Sn2BiSb3Te8 in Cm, neutral V_Te defect (site 6 of 8), 42-atom supercell, referenced to the pure elements by HSE06 (remark: doubtful: it includes the strain energy of another functional's geometry) => E_form 1.6 eV
Y2ScAu in Imm2, (100)-oriented surface, thickness t = 5.4 Å by PBEsol => E_vac − EF 3.3 eV
Co5CuGa4 in P4/mmm, (110) surface, 6.0 Å film by MACE-MPA-0 (machine-learned potential) => specific surface energy 1.5 J/m^2
HfZrMo, (100) film, about 8 Å thick, with Nb for the outermost Zr by HISS => E_vac − EF 3.4 eV
HgAlGaSe2 in C2/m by PET-MAD-S 1.6 (machine-learned potential) => G_VRH 10.55 GPa, Young's modulus (Voigt–Reuss–Hill average) 26.45 GPa, largest normal-mode wavenumber at the simulation cell's Brillouin-zone center 395.8 cm⁻¹, enthalpy of mixing ΔH_mix from the C2/m end members HgGa2Se2 and HgAl2Se2 -13.81 meV per atom, Hill-averaged Poisson ratio 0.254, isotropic aggregate VP 2.418 km/s
Ca2N2S in C2/c, (010)-oriented surface, thickness t = 3.9 Å by TM => conduction band minimum below the vacuum level 2.8 eV
Sn4Cd4S4TeSe3 in Fmm2 by r2SCAN => avg. distance from Te to its 6 NNs 3.013 Å
Mg2Sc2Zr in I4/mmm by PET-OMAD-S (machine-learned potential) => average volume per atom 23 Å³ per atom